Computed values

[PBEsol] Ruddlesden-Popper Ca4Zr3O10, (001) film at +2% biaxial strain, space group Pc, the ideal Ruddlesden-Popper cell's axes a ≤ b, single domain at 0 K and fixed strain (remark: not checked against measurements; the Ruddlesden-Popper cell can't hold tilts that may lower it; the cell is polar, so this may be a frozen ferroelectric's response; r2SCAN+rVV10 missed a lab check of how strain shifts anatase's soft mode): polarization induced by 1 MV/cm (normal to the film, in the softer sense) = 1.98 μC/cm², energy density stored at 1 MV/cm (normal to the film, in the softer sense) = 0.99 J/cm³
[PBEsol with a finer k-mesh on r2SCAN+rVV10 geometries] polar tetragonal (P4mm) PbZr0.5Ti0.5O3(001) slab between the (001) faces of two short-circuited copper electrodes, 16 cation planes thick, ending in (Zr,Ti)O2 below and PbO above, ordered alloy, fcc Cu strained to fit the film, single domain, polarized toward the top interface (remark: the same calculation in HSE06 missed its lab check): electron barrier (interface that the polarization points away from) = 1.20 eV, electron barrier (interface that the polarization points toward) = 0.77 eV, hole barrier (interface that the polarization points away from) = 1.20 eV, hole barrier (interface that the polarization points toward) = 1.63 eV
[a mean-field microkinetic model on optB88-vdW//rev-vdW-DF2 (worse than guessing on published processes)] thermal ALD of RuAl on Al/Ru-terminated RuAl(110) from RuCp2, then AlH(CH3)2, doses: 10 Pa for 2 s then 100 Pa for 10 s, with 5 s purges (remark: this model missed its lab check; the model has no sink for the precursor's carbon, so any that stays limits growth; no growth of RuAl, with solid C favoured; that may be false, as this functional puts deposition too far uphill): net Al growth per cycle (100 °C) = 0.0059 atoms/nm², net Ru growth per cycle (100 °C) = 0.00 atoms/nm², net Al growth per cycle (200 °C) = 0.015 atoms/nm², net Ru growth per cycle (200 °C) = 0.0051 atoms/nm², net Al growth per cycle (400 °C) = 0.027 atoms/nm², net Ru growth per cycle (400 °C) = 0.00 atoms/nm²
[r2SCAN] a Ga vacancy near the interface of pseudomorphic Al0.5Ga0.5N on GaN(0001), 1.6 Å into the GaN from interface 2, the N face, (000-1), of GaN against Al0.5Ga0.5N, at a site bonded to 4 N (remark: one site in one model; shallow levels aren't counted; the defect moves or rebonds away from this site): stable charge with the Fermi level at the VBM of GaN = 3 e, stable charge with the Fermi level at the CBM of GaN = -3 e